Calculated properties

crystal; space group; system; functional; remark; result
orthorhombic AsBaF(001); Cmcm, no. 63; 10.7 Å film; r²SCAN; -; theoretical band gap 0.00 eV
trigonal B6Nb2Sc; P-31m, no. 162; -; DFT-LDA; -; density of states N(E) averaged over approximately E_F ± 0.4 eV 0.230 states/eV per atom
cubic CoMn2Sn(110); F-43m, no. 216; 8.4 Å film; HSE; -; theoretical band gap 0.00 eV
monoclinic AlCuSTe(010); Cc, no. 9; 7.9 Å film; HSE03; -; theoretical band gap 2.14 eV
cubic InPdPtZr; F-43m, no. 216; neutral zirconium-on-platinum antisite defect, 32-atom cell, from the pure elements; HSE; doubtful: it includes the strain energy of another functional's geometry; formation energy 2.92 eV
monoclinic AlC4CoMn2; C2, no. 5; -; PBEsol+DMFT; -; theoretical band gap 0.00 eV
Li2O; Fm-3m; Cd substituting for Li, 6.25% Cd; PBEsol+D3(BJ); doubtful: the moment doesn't fit the electron count, so bands are partly filled on this k-mesh; "total spin magnetic moment of the cell 0.532 μ_B; maximum local spin moment 0.062 μ_B"
monoclinic Cu2In2MgS5(010); Cm, no. 8; 3.9 Å film; HLE16; -; IP 6.69 eV
trigonal BaGaHSn; P3m1, no. 156; -; GGA-PBEsol; -; theoretical band gap 0.32 eV
hexagonal Rh2YZn3; P6/mmm, no. 191; substitutional lithium impurity at the zinc site, 1 in 18; PET-OMat-S (machine-learned potential); -; energy of substitution 0.46 eV
cubic Al4La3O12Sc; Im-3m, no. 229; -; GGA-PBEsol; doubtful: the cell and its end members may not have kept one structure; mixing energy relative to LaAlO3 and ScAlO3 in the Pm-3m structure 9.979 meV/atom
trigonal S5SeZn6; P31m, no. 157; neutral zinc vacancy (site 2 of 3), 36-atom cell; r2SCAN+D4; doubtful: the moment doesn't fit the electron count, so bands are partly filled on this k-mesh; "total spin magnetic moment of the cell 1.619 μ_B; maximum local spin moment 0.287 μ_B"